According to DFT (r2SCAN), BiCaPSr₂ in P4/mmm (at 1.5 gigapascals) has a calculated energy band gap of 0.37 eV.